Calculated properties

Calculations on an Al atom (bonded to 3 Cl, and to O of the surface) of intact adsorbed AlCl3 on hydroxylated anatase TiO2(001), with 4.7 terminal OH per nm² (coverage 0.78 per nm²) with r2SCAN+rVV10 (remark: the real surface's full reconstruction is left out) yield an interatomic distance between bonded Al and Cl atoms of 2.13 Å, an aluminum–oxygen bond distance to the surface of 1.81 Å and a height above the topmost non-hydrogen atom of the adsorbate-free surface of 1.7 Å.